gaseous InH(OiPr), name: hydrido(isopropoxo)indium by binary-encounter-Bethe (BEB) theory on Hartree-Fock orbitals with an ωB97M-V threshold (remark: not checked against measurements) -> 8 eV total electron ionisation (EI) cross-section 0.0437 Å², 10 eV total electron ionisation (EI) cross-section 0.349 Å², 12 eV total electron ionisation (EI) cross-section 0.769 Å², 15 eV total electron ionisation (EI) cross-section 1.98 Å², 20 eV total electron ionisation (EI) cross-section 4.86 Å², 30 eV total electron ionisation (EI) cross-section 9.04 Å²